Simulation summary

crystal	system	method	mean Cu–O(phenolic) bond length [angstrom]	mean Cu–O bond length to the ligand's carbonyl group [angstrom]	average Cu–O distance to the coordinated water molecules [angstrom]	number of H-bonds donated to outer-shell waters	number of solute–outer water hydrogen bonds with the solute as acceptor
[Cu(C6H5O3)(H2O)4]⁺(aq)	octahedral, doublet, ligand bound by 1 carbonyl O and 1 phenolic O; ligand, in any protonation state: maltolate	B3LYP-D4/C-PCM with 12 explicit outer waters	1.972	2.019	2.250	8	5